First-principles data

With SG4, we obtain for the (010) face of Zn3ZrSc (No. 63) (12.7 Å film) a density of states within about 0.2 eV of the Fermi energy of 0.900 states/eV per atom.
With DFT (PBEsol), we obtain for the (100) face of Al2PdFe2B2 (No. 65) (7.2 Å film) a surface formation energy of 2.76 J m⁻².